DFT results

## non-crystalline In–Ga–Zn oxide with [In]:[Ga]:[Zn] = 3:2:1, O atom (bonded to 1 In and 2 Ga at 1.82 to 2.11 Å), defect-free, quenched sample 4
r2SCAN with semicore states results
remark: such values missed their lab check; a learned potential made the glass
C_Q (e²qQ/h) of ¹⁷O: 3.65 MHz

## amorphous In-Zn mixed oxide with a molar In-to-Zn ratio of 1:5, O atom (bonded to 1 In and 3 Zn; to 1 In and 2 Zn without the defect; 3.57 Å from the defect) at an O vacancy (charge 0; the missing O was bonded to 2 In and 2 Zn; nearest metals Zn at 1.7 Å, In at 1.9 Å, In at 2.3 Å, Zn at 2.3 Å and Zn at 2.9 Å)
r2SCAN results
remark: such values missed their lab check; a learned potential made the glass; it may ionize in a larger cell
C_Q (e²qQ/h) of ¹⁷O: 3.23 MHz
quadrupole asymmetry parameter η: 0.29

## amorphous In-Ga mixed oxide with a molar In-to-Ga ratio of 1:2, O atom (bonded to 3 Ga; 3.33 Å from the defect) at an O vacancy (charge +2; the missing O was bonded to 1 In and 2 Ga; nearest metals Ga at 2.0 Å, Ga at 2.1 Å, In at 2.2 Å, Ga at 3.3 Å and Ga at 3.5 Å)
LAK on r2SCAN geometries results
remark: such values missed their lab check; a learned potential made the glass
C_Q (e²qQ/h) of ¹⁷O: 5.68 MHz

## amorphous In-Zn oxide (In:Zn = 2:1), O atom (bonded to 3 In at 2.02 to 2.13 Å), defect-free, quenched sample 7
r2SCAN with semicore states results
remark: such values missed their lab check; a learned potential made the glass
C_Q (e²qQ/h) of ¹⁷O: 4.16 MHz

## amorphous Ga-Zn mixed oxide with a molar Ga-to-Zn ratio of 5:1, O atom (bonded to 3 Ga at 1.83 to 2.02 Å), defect-free, quenched sample 5
r2SCAN with semicore states results
remark: such values missed their lab check; a learned potential made the glass
C_Q (e²qQ/h) of ¹⁷O: 5.78 MHz

## non-crystalline In–Ga–Zn oxide with [In]:[Ga]:[Zn] = 1:1:4, O atom (bonded to 1 Ga and 3 Zn; 3.06 Å from the defect) at interstitial H (charge -1; as H on metal; nearest metals Zn at 1.6 Å, Zn at 1.8 Å, Zn at 2.7 Å, Zn at 3.0 Å and Ga at 3.1 Å)
LAK on r2SCAN geometries results
remark: such values missed their lab check; a learned potential made the glass; usually not the lowest form at this charge
C_Q (e²qQ/h) of ¹⁷O: 3.02 MHz

## non-crystalline In–Ga–Zn oxide with [In]:[Ga]:[Zn] = 1:2:1, O atom (bonded to 2 In, 1 Ga and 1 Zn; 3.90 Å from the defect) at interstitial H (charge -1; as a hydroxyl; nearest metals Zn at 2.5 Å, Zn at 2.5 Å, Ga at 2.6 Å, Ga at 2.6 Å and Ga at 2.9 Å)
HSE06 on r2SCAN geometries results
remark: such values missed their lab check; a learned potential made the glass; metals trap two of the electrons, and in HSE06 such forms are almost never as stable as charge +1; includes a lasting rearrangement of the glass
C_Q (e²qQ/h) of ¹⁷O: 3.37 MHz

## amorphous Ga-Zn mixed oxide with a molar Ga-to-Zn ratio of 1:2, O atom (bonded to 2 Ga and 1 Zn; 3.99 Å from the defect) at an O vacancy holding two H (charge +2; as one H on metal and a hydroxyl; the missing O was bonded to 2 Ga and 1 Zn; nearest metals Ga at 1.9 Å, Ga at 1.9 Å, Ga at 2.9 Å, Zn at 3.0 Å and Zn at 3.3 Å)
HSE06 on r2SCAN geometries results
remark: such values missed their lab check; a learned potential made the glass; the sign means little, as η is near 1
C_Q (e²qQ/h) of ¹⁷O: 5.02 MHz

## amorphous In-Ga mixed oxide with a molar In-to-Ga ratio of 1:5, O atom (bonded to 2 In and 1 Ga; 3.15 Å from the defect) at an O vacancy (charge 0; the missing O was bonded to 3 Ga; nearest metals Ga at 1.5 Å, Ga at 1.8 Å, Ga at 2.4 Å, Ga at 2.9 Å and In at 3.6 Å)
HSE06 on r2SCAN geometries results
remark: such values missed their lab check; a learned potential made the glass
C_Q (e²qQ/h) of ¹⁷O: 4.80 MHz

## amorphous In-Ga mixed oxide with a molar In-to-Ga ratio of 3:1, O atom (bonded to 1 In and 2 Ga at 1.85 to 2.19 Å), defect-free, quenched sample 6
r2SCAN with semicore states results
remark: such values missed their lab check; a learned potential made the glass
C_Q (e²qQ/h) of ¹⁷O: 6.44 MHz

## amorphous In-Zn mixed oxide with a molar In-to-Zn ratio of 1:2, O atom (bonded to 2 In and 2 Zn; 3.58 Å from the defect) at an O vacancy holding two H (charge +2; as one H on metal and a hydroxyl; the missing O was bonded to 1 In and 3 Zn; nearest metals Zn at 1.9 Å, Zn at 2.0 Å, In at 2.2 Å, Zn at 2.2 Å and Zn at 2.8 Å)
r2SCAN results
remark: such values missed their lab check; a learned potential made the glass
C_Q (e²qQ/h) of ¹⁷O: -2.97 MHz
quadrupole asymmetry parameter η: 0.62

## Ga2O3 with an amorphous structure, O atom (bonded to 3 Ga at 1.79 to 1.95 Å), defect-free, quenched sample 8
LAK on r2SCAN geometries results
remark: such values missed their lab check; a learned potential made the glass
C_Q (e²qQ/h) of ¹⁷O: 4.67 MHz